DFT results

PET-OMAD-S (machine-learned potential) run on Pt2AuCu5 (I4/mmm) finished: mean atomic volume = 13.1 Å^3/atom
BLYP run on MgPdCuGa (F-43m) finished: mean atomic volume = 15.7 Å^3/atom
hybrid DFT (HSE06) run on WRuAg2 (Amm2) finished: mean atomic volume = 16.3 Å^3/atom
hybrid DFT (HSE06) run on CoIr3Sb4Te4 (R3), -1.2% biaxial strain in the (0001) plane finished: mean atomic volume = 21.1 Å^3/atom